optB88-vdW//r2SCAN+rVV10 gives the reaction Ru(chd)(CO)3 → Ru(chd)(CO)2* + CO (Ru(chd)(CO)3 = tricarbonyl(1,3-cyclohexadiene)ruthenium) at a full inhibitor layer of acetic acid (bound by AcOH + OH* → C2H3O2* + H2O; 0.7 per nm²) on methylated a-SiO2 representing SiOCH, with surface densities of 2.8 nm⁻² for Si-CH3 and 1.4 nm⁻² for OH (lateral cell area: 1.45 nm²) (remark: not checked against measurements; an unconfirmed saddle; one patch of a glass that a learned potential made; the slab may have a lower form) a transition-state level, with the zero of energy at the separated reactants of 0.69 eV, an activation barrier relative to the adsorbed state of 1.46 eV and a transition-state energy difference between the inhibited and uninhibited surfaces (inhibited − uninhibited, each at its best site) of 0.02 eV.
r2SCAN on r2SCAN+rVV10 geometries gives the reaction Si-N + NH3 → Si-NH2 + H-N of one molecule with one Si-N bond in amorphous phase of Si3N4 (mean from a sample of 3 typical bonds) (remark: barely checked against measurements; a learned potential made the glass; probably about 0.2 eV too low, to judge by coupled cluster on molecules; many such bonds gave no path; at some sites the attacked bond doesn't fully break; at some sites a higher saddle may lie on the way) a barrier height ΔE‡ relative to the infinitely separated molecule and glass of 3.01 eV.